The (10-17) surface plane of Sc2GeSe [R-3m] was studied in r2SCAN+rVV10, where its electron work function equals 4.3 eV.
The (100) surface plane of Ga4Ba [I4/mmm] was studied in r2SCAN+rVV10, where its electron work function equals 3.6 eV.
Within r2SCAN, the (011) surface plane of CuSbSe [Pnma] is found to have an electron work function of 4.8 eV.
The (120) surface of Co4Ir [I4/m] was studied in r2SCAN, where its electron work function equals 4.6 eV.
Within r2SCAN, the (102) surface plane of Al2Ir3Ti [P4/mmm] is found to have an electron work function of 4.2 eV.
The (111) surface plane of NiLaSi2 [Cmcm] (without spin polarization) was studied in r2SCAN, where its electron work function equals 3.8 eV.
Within r2SCAN, the (10-13) surface plane of Al2PrSi2 [P-3m1] is found to have an electron work function of 4.2 eV.
Within r2SCAN, the (010) surface plane of Ni2Y3Ge3 [Cmcm] (without spin polarization) is found to have an electron work function of 2.9 eV.
Within r2SCAN, the (112) surface plane of AlMn6Si [P4/mmm] is found to have an electron work function of 4.6 eV.
Within r2SCAN, the (10-1) surface plane of Nb5ZrC6 [C2/m] is found to have an electron work function of 3.5 eV.
Within r2SCAN, the (10-12) surface plane of Al3Zr4 [P6/mmm] is found to have an electron work function of 3.9 eV.
The (103) surface of BiZr2O2 [I4/mmm] was studied in r2SCAN+rVV10, where its electron work function equals 3.6 eV.
The (11-22) surface of Pd2BiTe [P-6m2] was studied in r2SCAN, where its electron work function equals 4.4 eV.
Within RPBE, the (001) surface plane of Pd3Se4 [C2/m] is found to have an electron work function of 5.1 eV.
Within r2SCAN, the (11-23) surface plane of Rh3Sm2Ge [R-3m] is found to have an electron work function of 3.6 eV.
Within r2SCAN+rVV10, the (210) surface plane of GaAuBa [P213] is found to have an electron work function of 3.2 eV.